Computed values

Calculations on Zn6Sc5N9 (P-3m1) with DFT (r2SCAN) yield a formation energy of -1.1 eV per atom.